Task: estimate the r2SCAN+rVV10 result for the reaction O-Sn(NMe2)3* + H2O → O-Sn(NMe2)2(OH)* + HNMe2 (co-reactant's ligand exchange; following O-H* + Sn(NMe2)4 → O-Sn(NMe2)3* + HNMe2; the grafted Sn is bonded to two O of the surface) on amorphous InGaZnO₄ with a surface OH concentration of 6.9 per nm² (1.16 nm² slab cell) (remark: not checked against measurements; one patch of a glass that a learned potential made).
Answer: adsorption energy before reaction (negative if bound) -0.85 eV, energy change on going from the separated reactants to the separated products -0.32 eV, overall reaction energy at the best site found, separated reactants to separated products -0.41 eV, reaction energy excluding product desorption (separated reactants to adsorbed products) -1.43 eV and desorption energy of the gaseous product 1.12 eV

Task: estimate the r2SCAN+rVV10 result for the reaction MoF6 → MoF5* + F* (dissociative adsorption) on Co(0001) clean surface (0.84 nm² slab cell) (remark: not checked against measurements).
Answer: adsorption energy before reaction (negative if bound) -1.83 eV, reaction energy from separated reactants to product -2.03 eV and reaction energy at the most stable site found, from separated reactants to product -2.39 eV

Task: estimate the rev-vdW-DF2//r2SCAN+rVV10 result for the etch step (*Si)(*SiH)2SiH + HF(g) → (*SiH)2SiHF + *SiH (HF breaking the Si-Si back bond) on H/Si(110) at a coverage of one H on every top-layer Si atom (periodic slab with a lateral area of 1.25 nm²) (remark: not checked against measurements).
Answer: reactant adsorption energy (negative if bound) -0.13 eV and product energy relative to the separated reactants -0.58 eV

Q: What does RPBE//r2SCAN+rVV10 give for the etch step CHF3(g) → CHF2 (on 1 O) + F (on 2 Zn) (CHF3 breaking its C-F bond) on clean (101̄0) face of ZnO in the wurtzite structure (periodic slab with a lateral area of 1.34 nm²) (remark: not checked against measurements)?
A: The reactant adsorption energy (negative if bound) is 0.08 eV and the product energy relative to the separated reactants is -0.35 eV.

Task: estimate the ωB97M-V//r2SCAN+rVV10 result for the reaction O-HfCl3* + H2O → O-HfCl2(OH)* + HCl (co-reactant's ligand exchange; following O-H* + HfCl4 → O-HfCl3* + HCl; the grafted Hf is bonded to one O and one OH of the surface) on alpha-cristobalite SiO₂ (101) surface, single silanol coverage 4.9 /nm² (1.63 nm² slab cell) (remark: not checked against measurements).
Answer: adsorption energy before reaction (negative if bound) -1.01 eV, energy change on going from the separated reactants to the separated products 0.28 eV, overall reaction energy at the best site found, separated reactants to separated products 0.24 eV, reaction energy excluding product desorption (separated reactants to adsorbed products) 0.00 eV and desorption energy of the gaseous product 0.28 eV

Task: estimate the HSE06-D3(BJ)//r2SCAN+rVV10 result for the reaction BH3(g) → BH2* + H* (dissociative adsorption; BH2 goes to the As atom and H to the Si atom) at the two atoms of one dimer (bare Si and bare As) on adsorbate-free Si(001)-(2×1) (2.36 nm² slab cell) (remark: not checked against measurements; its electronic state is in doubt; the adsorbed state is at another site).
Answer: adsorption energy before reaction (negative if bound) -2.19 eV

Task: estimate the rev-vdW-DF2//r2SCAN+rVV10 result for the etch step (*N)2SiF2 + HF(g) → (*N)SiF3 + *NH (HF breaking the Si-N back bond; once the site has reacted with 1 HF) on amorphous Si₃N₄ functionalized with NH₂ (4.3/nm²) and NH (4.3/nm²) (reacting Si: initial d(Si-F) = 1.59, 1.61 Å, d(Si-N) = 1.73, 1.75 Å, 1.73 Å bond broken, 1.16 nm² supercell) (remark: not checked against measurements; one patch of a glass that a learned potential made; one site of one small amorphous model; the surface is metastable, as it has a lower form).
Answer: reactant adsorption energy (negative if bound) -0.43 eV

Task: estimate the rev-vdW-DF2//r2SCAN+rVV10 result for the etch step *ZrF + HF(g) → *ZrF-F + H (on 1 O) (HF splitting its H-F bond; once the site has reacted with 1 HF) on clean (1̄11) facet of m-ZrO₂ (lateral cell area of 1.33 nm²) (remark: not checked against measurements).
Answer: adsorption energy before reaction (negative if bound) -1.08 eV and reaction energy relative to the separated reactants -1.28 eV

Q: What does rev-vdW-DF2//r2SCAN+rVV10 give for the reaction SiHCl3(g) → SiHCl2* + Cl* (dissociative adsorption; SiHCl2 goes to the Ge atom and Cl to the Si atom) at neighbouring atoms of two dimers in one row (bare Si and bare Ge) on otherwise H-passivated Si(001)-2×1 surface (2.36 nm² slab cell) (remark: not checked against measurements)?
A: The adsorption energy before reaction (negative if bound) is -0.42 eV and the reaction energy from separated reactants to product is -2.28 eV.

Q: What does ωB97M-V//r2SCAN+rVV10 give for the reaction AlCH3(g) + NH2* → NH(AlH(CH3))* (insertion in a surface bond) at a surface Ga atom on H-precovered GaN(0001), reaction site excepted (θ_H = 0.75 ML, neighbouring Ga site occupied by H, cell area 1.05 nm²) (remark: not checked against measurements; the surface rearranged as it relaxed)?
A: The adsorption energy before reaction (negative if bound) is -3.61 eV and the reaction energy from separated reactants to product is -3.24 eV.

Task: estimate the rev-vdW-DF2//r2SCAN+rVV10 result for the reaction GeH4(g) → GeH3* + H* (dissociative adsorption; GeH3 goes to the C atom and H to the Si atom) at an atom of a step's edge and a top atom bonded to it (bare Si and bare C) on H-covered 4H-SiC(0001̄) with bilayer steps, apart from the reacting sites (2.62 nm² slab cell) (remark: not checked against measurements).
Answer: adsorption energy before reaction (negative if bound) -0.34 eV and reaction energy from separated reactants to product -2.74 eV

Task: estimate the RPBE//r2SCAN+rVV10 result for the ligand transfer F* + BCl3 → Cl* + BFCl2, which hands Cl to a top Hf atom (originally bonded to 5 F and 3 O; already with 2 Cl in place of as many F; already 2.8 Å from its original site) on m-HfO₂(1̄11) fluorinated to 18.3 F per nm² (lateral cell area of 1.31 nm²) (remark: not checked against measurements; the starting surface has a lower form; the surface is metastable, as it has a lower form).
Answer: adsorption energy before reaction (negative if bound) 1.14 eV and energy of reaction from isolated reactants to desorbed products, with the surface in its most stable structure found -0.23 eV

Task: estimate the rev-vdW-DF2//r2SCAN+rVV10 result for the reaction O-H* + HfCl4 → O-HfCl3* + HCl (first ligand exchange) on Ge(100)-(2×1), with one OH and one H on each dimer, and every OH on the same side of the row (1.28 nm² cell) (remark: not checked against measurements).
Answer: adsorption energy before reaction (negative if bound) -1.42 eV, energy change on going from the separated reactants to the separated products -0.58 eV, reaction energy excluding product desorption (separated reactants to adsorbed products) -0.69 eV and desorption energy of the gaseous product 0.11 eV

Q: What does RPBE//r2SCAN+rVV10 give for the ligand transfer Cl* + H(Me2amd) → Me2amd* + HCl (Me2amd = N,N'-dimethylacetamidinate), which hands Me2amd to a top Cu atom (originally bonded to 3 Cl) on CuCl(110) (1.60 nm² cell) (remark: not checked against measurements; the whole slab distorted, so it may not be the real surface)?
A: The adsorption energy before reaction (negative if bound) is -0.23 eV, the E(adsorbed products) − E(separated reactants) is 0.96 eV and the energy of reaction from isolated reactants to desorbed products, with the surface in its most stable structure found is 0.87 eV.

Task: estimate the r2SCAN+rVV10 result for the etch step NF3(g) → 2 F (each on 1 W) + NF (on 1 O) (NF3 breaking its N-F bond) on bare monoclinic WO3(001) (1.08 nm² cell) (remark: not checked against measurements).
Answer: adsorption energy before reaction (negative if bound) -0.51 eV and reaction energy relative to the separated reactants -2.22 eV

Q: What does RPBE//r2SCAN+rVV10 give for the reaction MoO2Cl2 → MoO2Cl* + Cl* (dissociative adsorption) on bare rutile TiO2(110) (1.15 nm² slab cell) (remark: not checked against measurements; sensitive to the slab's thickness)?
A: The adsorption energy before reaction (negative if bound) is 0.02 eV, the reaction energy from separated reactants to product is -0.34 eV and the reaction energy at the most stable site found, from separated reactants to product is -0.18 eV.

Q: What does HSE06-D3(BJ)//r2SCAN+rVV10 give for the reaction O-Hf(C5H5)(NMe2)2* + H2O → O-Hf(C5H5)(NMe2)(OH)* + HNMe2 (co-reactant's ligand exchange; following O-H* + HfCp(NMe2)3 → O-Hf(C5H5)(NMe2)2* + HNMe2; the grafted Hf is bonded to one O of the surface) on amorphous Ta2O5 with 4.7 OH per nm² (1.27 nm² cell) (remark: not checked against measurements; one patch of a glass that a learned potential made)?
A: The adsorption energy before reaction (negative if bound) is -0.70 eV and the overall reaction energy at the best site found, separated reactants to separated products is -1.03 eV.

Q: What does RPBE//r2SCAN+rVV10 give for the reaction RuCp2 → Ru(C5H5)* + C5H5* (dissociative adsorption) on Cu(111) clean surface (0.88 nm² slab cell) (remark: not checked against measurements)?
A: The adsorption energy before reaction (negative if bound) is 0.45 eV, the reaction energy from separated reactants to product is 2.41 eV and the reaction energy at the most stable site found, from separated reactants to product is 1.83 eV.

Task: estimate the ωB97M-V//r2SCAN+rVV10 result for the ligand transfer F* + SiCl4 → Cl* + SiFCl3, which hands Cl to the added Al atom (originally bonded to 5 F) on α-AlF₃(011̄2) carrying one AlF₃ adspecies (lateral cell area of 1.92 nm²) (remark: not checked against measurements).
Answer: adsorption energy before reaction (negative if bound) -0.70 eV, E(adsorbed products) − E(separated reactants) -0.45 eV and energy of reaction from isolated reactants to desorbed products, with the surface in its most stable structure found -0.24 eV

Q: What does r2SCAN+rVV10 give for the etch step *Al + *OH + HF(g) → *Al-F + H2O(g) (HF turning OH into H2O) on hydroxylated α-Al2O3(0001), with 5.1 terminal OH and 5.1 bridging OH per nm² (lateral cell area of 1.37 nm²) (remark: not checked against measurements)?
A: The adsorption energy before reaction (negative if bound) is -0.92 eV, the energy change of reaction, separated reactants to products after desorption is -0.53 eV, the E(adsorbed products) − E(separated reactants) is -1.50 eV and the product desorption energy is 0.97 eV.

Q: What does rev-vdW-DF2//r2SCAN+rVV10 give for the reaction RuCp2 → C10H9Ru* + H* (dissociative adsorption) on Ru(0001)-(2×2)-O surface (0.25 ML, hcp sites) (1.01 nm² slab cell) (remark: not checked against measurements)?
A: The adsorption energy before reaction (negative if bound) is -0.85 eV, the reaction energy from separated reactants to product is -0.63 eV and the reaction energy at the most stable site found, from separated reactants to product is -0.95 eV.

Q: What does RPBE//r2SCAN+rVV10 give for the etch step CH3F(g) → CH3 (on 2 Ni) + F (on 1 Si) (CH3F breaking its C-F bond) on clean NiSi(010) (Pnma setting, b the shortest axis) (lateral cell area of 1.13 nm²) (remark: not checked against measurements; the surface is metastable, as it has a lower form)?
A: The adsorption energy before reaction (negative if bound) is 0.14 eV and the reaction energy relative to the separated reactants is -1.34 eV.

Task: estimate the rev-vdW-DF2//r2SCAN+rVV10 result for the reaction O-H* + SnMe4 → O-SnMe3* + CH4 (first ligand exchange) on hydroxylated β-Ga2O3(010), with 5.8 terminal OH and 5.8 bridging OH per nm² (1.37 nm² cell) (remark: not checked against measurements).
Answer: adsorption energy before reaction (negative if bound) -0.49 eV, energy change on going from the separated reactants to the separated products -0.97 eV, overall reaction energy at the best site found, separated reactants to separated products -1.09 eV, reaction energy excluding product desorption (separated reactants to adsorbed products) -1.13 eV and desorption energy of the gaseous product 0.17 eV